DFT results

Formula  System  Functional  Remark  Charge-state transition level (+1/0) referenced to the VBM [eV]  Charge-state transition level (+1/0) under the CBM [eV]
m-ZrO2  Te_O center, 3-fold Zr-coordinated O site, mean distance 2.09 Å, total magnetic moment 1 μB for q = +1 and 0 μB for q = 0  r2SCAN  it has rearranged away from the named sites; one charge is never the lowest (negative U); this method missed its lab check  1.98  2.18